Calculated properties

When AlHgCuTe3 (space group C2221) is calculated with HSE, the calculated smallest direct gap is 1.29 eV and the crystal density is 6.22 g/cm³.
We ran HSE on CdHfF6 (space group Fm-3m) and found that its calculated smallest direct gap is 8.34 eV and its crystal density is 4.42 g/cm³.